Computed values

Sn2Ag2Mg2Sr (#166)
functional: r2SCAN
perceptual lightness L*: 75
CIELAB a*: 2
CIELAB yellow-blue coordinate b*: -3
C* value in CIELAB color space: 4

La6P2Se3S (#12)
functional: r²SCAN+rVV10
perceptual lightness L*: 45
CIELAB a*: -9
CIELAB yellow-blue coordinate b*: -18
C* value in CIELAB color space: 20

AgPd8Ca3 (#160)
functional: r2SCAN
perceptual lightness L*: 80
CIELAB a*: 1
CIELAB yellow-blue coordinate b*: 7
C* value in CIELAB color space: 7

PdTi2Hf (#99)
functional: r2SCAN
perceptual lightness L*: 80
CIELAB a*: 3
CIELAB yellow-blue coordinate b*: 6
C* value in CIELAB color space: 7

AgPtLa2 (#11)
functional: r2SCAN
perceptual lightness L*: 74
CIELAB a*: 4
CIELAB yellow-blue coordinate b*: 7
C* value in CIELAB color space: 8

Al2TaTi3C2 (#156)
functional: r2SCAN
perceptual lightness L*: 71
CIELAB a*: 3
CIELAB yellow-blue coordinate b*: -4
C* value in CIELAB color space: 5

GaPdRhTi (#119)
functional: r2SCAN
perceptual lightness L*: 77
CIELAB a*: 1
CIELAB yellow-blue coordinate b*: -1
C* value in CIELAB color space: 1

PdBaBr5 (#15)
functional: r²SCAN+rVV10
perceptual lightness L*: 62
CIELAB a*: -10
CIELAB yellow-blue coordinate b*: 29
C* value in CIELAB color space: 31

Rh8Mg3Y (#160)
functional: r2SCAN
perceptual lightness L*: 87
CIELAB a*: 0.00
CIELAB yellow-blue coordinate b*: 4
C* value in CIELAB color space: 4

AuCu9Pd2 (#123)
functional: r2SCAN
perceptual lightness L*: 84
CIELAB a*: 2
CIELAB yellow-blue coordinate b*: 7
C* value in CIELAB color space: 7

NbPdGa (I4mm)
functional: r2SCAN
perceptual lightness L*: 77
CIELAB a*: 1
CIELAB yellow-blue coordinate b*: 3
C* value in CIELAB color space: 3

Au4Ba2Ge3As (#115)
functional: r2SCAN
perceptual lightness L*: 74
CIELAB a*: 2
CIELAB yellow-blue coordinate b*: 0.00
C* value in CIELAB color space: 2

Ga4IrZr (#63)
functional: r2SCAN
perceptual lightness L*: 80
CIELAB a*: 1
CIELAB yellow-blue coordinate b*: 0.00
C* value in CIELAB color space: 1

Ga3Ba2Ge5 (#115)
functional: r2SCAN
perceptual lightness L*: 81
CIELAB a*: 1
CIELAB yellow-blue coordinate b*: -2
C* value in CIELAB color space: 2

Zr11Sb18 (#122)
functional: r2SCAN
perceptual lightness L*: 75
CIELAB a*: -1
CIELAB yellow-blue coordinate b*: -1
C* value in CIELAB color space: 1

BaRhBiSb (Cmcm)
functional: r²SCAN+rVV10
perceptual lightness L*: 73
CIELAB a*: 1
CIELAB yellow-blue coordinate b*: 9
C* value in CIELAB color space: 9

SnU2N2 (#139)
functional: r2SCAN
perceptual lightness L*: 74
CIELAB a*: 0.00
CIELAB yellow-blue coordinate b*: 4
C* value in CIELAB color space: 4

half-Heusler PtMnSb
functional: r2SCAN
perceptual lightness L*: 64
CIELAB a*: -5
CIELAB yellow-blue coordinate b*: -8
C* value in CIELAB color space: 10

InCa2SrO (#123)
functional: r²SCAN+rVV10
perceptual lightness L*: 64
CIELAB a*: -4
CIELAB yellow-blue coordinate b*: -5
C* value in CIELAB color space: 6

ordered Mg3In0.25Ga0.75 (#123)
functional: r2SCAN
perceptual lightness L*: 92
CIELAB a*: 2
CIELAB yellow-blue coordinate b*: 0.00
C* value in CIELAB color space: 2

WTaB2 (#38)
functional: r2SCAN
perceptual lightness L*: 77
CIELAB a*: 0.00
CIELAB yellow-blue coordinate b*: 5
C* value in CIELAB color space: 5

In2HfSc (#123)
functional: r2SCAN
perceptual lightness L*: 74
CIELAB a*: 1
CIELAB yellow-blue coordinate b*: -1
C* value in CIELAB color space: 1

B2 AuHo
functional: r2SCAN
perceptual lightness L*: 72
CIELAB a*: 10
CIELAB yellow-blue coordinate b*: 12
C* value in CIELAB color space: 16

RhNiMg4La2 (#38)
functional: r2SCAN
perceptual lightness L*: 81
CIELAB a*: -1
CIELAB yellow-blue coordinate b*: 2
C* value in CIELAB color space: 2

SnZrSe4 (#31)
functional: r²SCAN+rVV10
perceptual lightness L*: 62
CIELAB a*: 4
CIELAB yellow-blue coordinate b*: -1
C* value in CIELAB color space: 4

Au4Pt4Pd (#139)
functional: r2SCAN
perceptual lightness L*: 84
CIELAB a*: 1
CIELAB yellow-blue coordinate b*: 5
C* value in CIELAB color space: 5

Mn2TaB4 (#71)
functional: r2SCAN
perceptual lightness L*: 79
CIELAB a*: 0.00
CIELAB yellow-blue coordinate b*: 5
C* value in CIELAB color space: 5

ordered La3Sn0.5Ge0.5 (#123)
functional: r2SCAN
perceptual lightness L*: 82
CIELAB a*: 1
CIELAB yellow-blue coordinate b*: 6
C* value in CIELAB color space: 6

Mo3Cr (Cmmm)
functional: r2SCAN
perceptual lightness L*: 81
CIELAB a*: 1
CIELAB yellow-blue coordinate b*: 0.00
C* value in CIELAB color space: 1

chalcopyrite CuInSe2 (I-42d)
functional: r2SCAN
perceptual lightness L*: 61
CIELAB a*: 3
CIELAB yellow-blue coordinate b*: 5
C* value in CIELAB color space: 6

La2Sb (#139)
functional: r²SCAN+rVV10
perceptual lightness L*: 71
CIELAB a*: 0.00
CIELAB yellow-blue coordinate b*: 4
C* value in CIELAB color space: 4

AlNiY4 (#216)
functional: r2SCAN
perceptual lightness L*: 79
CIELAB a*: -2
CIELAB yellow-blue coordinate b*: -1
C* value in CIELAB color space: 3